DFT results

the reaction Ir(Cp)* + H* → Ir* + CpH* on Ir(100) by harmonic transition-state theory on optB88-vdW//rev-vdW-DF2 (remark: the same calculation in rev-vdW-DF2 missed its lab check on barriers; only an estimate, as no saddle converged) -> log10 of the forward rate constant in s⁻¹ at 200 °C, per site at unit coverages -10.5, log10 of the forward rate constant in s⁻¹ at 300 °C, per site at unit coverages -6.4, log10 of the forward rate constant in s⁻¹ at 400 °C, per site at unit coverages -3.6, common logarithm of the rate constant of the back reaction in s⁻¹ per site, at 300 °C and unit coverages 0.3
reaction Rh(hfac)(CO)2* → Rh(hfac)(CO)* + CO* on Rh(211) precovered with 1.1 hfac per nm², 1.78 nm² cell, hfac: hexafluoroacetylacetonate by harmonic transition-state theory on RPBE//rev-vdW-DF2 (remark: may be too fast, as any rise to the separated fragments isn't counted; the reactant is unbound in this method, so this means little) -> log10(kf/s⁻¹) at 200 °C 11.9, log10(kf/s⁻¹) at 300 °C 12.1, log10(kf/s⁻¹) at 400 °C 12.3
dissociation of Ru(C6H6)(chd)* into Ru(cyclo[CCHCHCHCHCH])(chd)* and H* on Ru(10-15) predosed with 5.9 CO per nm², 1.69 nm² cell, chd: 1,3-cyclohexadiene by harmonic transition-state theory on RPBE//rev-vdW-DF2 (remark: an adsorbate's ring lies on the surface, and has nearly left its metal; may be too fast, as any rise to the separated fragments isn't counted) -> log10(kf/s⁻¹) at 200 °C 8.2, log10(kf/s⁻¹) at 300 °C 9.1, log10(kf/s⁻¹) at 400 °C 9.7
HCOOH* → CHOH* + O* on Mo(110) precovered with 1.8 CH2CHCHCH2/nm², supercell area of 1.12 nm² by harmonic transition-state theory on optB88-vdW//rev-vdW-DF2 (remark: the same calculation in rev-vdW-DF2 missed its lab check on clean surfaces' barriers; the layer has a lower arrangement that the search missed; the barrier may be too high, as the path starts above the reactants' lowest state) -> log10(kf/s⁻¹) at 200 °C 9.1, log10(kf/s⁻¹) at 300 °C 9.9, log10(kf/s⁻¹) at 400 °C 10.4, common logarithm of the rate constant of the back reaction in s⁻¹ per site, at 300 °C and unit coverages -1.5